{"compound": "monoclinic NaYbAs₂O₇", "space_group": "C2", "method": "r²SCAN", "hole mass (along b) [m_e]": 8.2, "hole mass (at 6° from [101]) [m_e]": 11, "hole mass (at 20° from c) [m_e]": 27}
{"compound": "monoclinic Sn₃AsTeS", "space_group": "P2₁/m", "method": "r²SCAN+rVV10", "unscreened plasma energy of free electrons [eV]": 3.51, "least unscreened plasma energy over polarisations [eV]": 0.69, "lowest plasmon [eV]": 15.04, "sunlight absorbed by an opaque piece [%]": 47, "daylight through a 10 nm film [%]": 28, "width of hyperbolic range [eV]": 0.69}
{"compound": "orthorhombic ZrAuInGa", "space_group": "Pmmm", "method": "r²SCAN", "quadrupole coupling size (In) [MHz]": 234, "highest NQR line (In) [MHz]": 38.7, "field gradient Vzz (Ga) [×10²¹ V/m²]": 10.9, "field gradient's asymmetry (Ga)": 0.02, "quadrupole coupling size (Ga) [MHz]": 44.9, "highest NQR line (Ga) [MHz]": 22.4}
{"compound": "triclinic AuGaTe₃", "space_group": "P1̄", "method": "r²SCAN+rVV10", "elastic constant (C45) [GPa]": 0.5, "elastic constant (C46) [GPa]": -1.7, "elastic constant (C56) [GPa]": 8.3}
{"compound": "Y5Pd4Pt", "space_group": "P4/mmm", "method": "r²SCAN", "width of hyperbolic range [eV]": 0.00, "mean interband ε2 from 800 to 2500 nm": 6.2}
{"compound": "cubic Tb₃Rh₄Ge₁₃", "space_group": "Pm3̄n", "method": "r²SCAN", "field gradient Vzz (Rh) [×10²¹ V/m²]": 2.65, "field gradient's asymmetry (Rh)": 0.00}
{"compound": "orthorhombic U₃Co₂Ge₇", "space_group": "Cmmm", "method": "r²SCAN", "mean Bader charge (U) [e]": 1.45, "mean Bader charge (Co) [e]": -0.48, "mean Bader charge (Ge) [e]": -0.48}
{"compound": "triclinic C₇H₁₄ClNO₆", "space_group": "P1̄", "method": "r²SCAN+rVV10 shifted to the HSE06 gap", "onset of direct absorption at 1 per μm [eV]": 5.58, "calculated onset above band gap [eV]": 0.05, "onset of direct absorption at 10 per μm [eV]": 6.98, "direct absorption at 589 nm [per μm]": 0.00, "efficiency of an ideal solar cell 0.5 μm thick by direct absorption [%]": 0.0}